Computed values

Zr2MoIn [P4/mmm] by PET-OMat-S (machine-learned potential) => polycrystalline shear modulus in the Voigt-Reuss-Hill approximation 48.37 GPa, Young's modulus (Voigt–Reuss–Hill average) 126.4 GPa, C<sub>11</sub> 187.9 GPa, C<sub>12</sub> 82.12 GPa, C<sub>13</sub> 79.56 GPa, C<sub>33</sub> 135.5 GPa
tetragonal ZrTa [P4/nmm] by PET-OMAD-S (machine-learned potential) => lowest optical phonon frequency at Γ (imaginary shown as negative) 97.40 cm^-1
HfVCN [P-6m2] by GGA-PBEsol (remark: doubtful) => intrinsic resistivity at 300 K 38 μΩ cm
monoclinic SnPbSi<sub>2</sub>CGe<sub>3</sub> [Cm] by LAK => electronic DOS in a window of about ±0.4 eV centered on the Fermi energy 0.082 states/eV per atom
tetragonal AlVGe [P4/nmm] by HSE => formation energy from the elements -0.4 eV atom⁻¹
LaRu2GeSi [I4mm] by PET-OMat-S (machine-learned potential) => average volume per atom 18 A^3/atom
hexagonal W<sub>2</sub>N [P6<sub>3</sub>/mmc], +1.6% biaxial strain parallel to (0001), zero out-of-plane strain by PET-OMAD-S (machine-learned potential) (remark: without LO-TO splitting) => maximum zone-center phonon frequency (no LO-TO splitting) 567 cm^-1
trigonal TiZrSe<sub>4</sub> [P-3m1] by rev-vdW-DF2 => lowest optical phonon frequency at Γ (imaginary shown as negative) 30.03 cm^-1